rev-vdW-DF2 predicts that F(ads) on Ru(0001) predosed with O to 13.8 atoms per nm² (1.02 nm² cell) has a net Bader charge of the adsorbate of -0.55 e, a ΔΦ_ads of 0.27 eV and a highest harmonic vibrational frequency of the adsorbate of 475 1/cm.